Computed values

Crystal  Space group  Case  Theory  Remark  Result
α-Al2O3  R-3c  C_O–Va_O pair, total magnetic moment 1 μB for q = -1 and 0 μB for q = -2, metastable configuration at q = -2  hybrid DFT (HSE06)  such values missed their lab check  reorganization energy in charge state -1, from the optimized geometry of charge state -2 1.22 eV; S_HR in charge state -1, from the geometry of charge state -2 22; effective phonon energy at charge -1, -1/-2 configuration coordinate 45 meV; reorganization energy in charge state -2, from the optimized geometry of charge state -1 1.42 eV; S_HR in charge state -2, from the geometry of charge state -1 26; effective phonon energy at charge -2, -1/-2 configuration coordinate 46 meV
wurtzite BeO  -  point defect F_O, total spin moment of 0 μB in the +1 charge state and 1 μB in the 0 charge state  hybrid DFT (HSE06)  one charge is never the lowest (negative U); such values missed their lab check  reorganization energy in charge state +1, from the optimized geometry of charge state 0 2.66 eV; S_HR in charge state +1, from the geometry of charge state 0 45; effective phonon energy at charge +1, +1/0 configuration coordinate 54 meV; effective phonon energy at charge 0, +1/0 configuration coordinate 53 meV; FWHM at 0 K of the luminescence from hole capture by a centre of charge 0 0.94 eV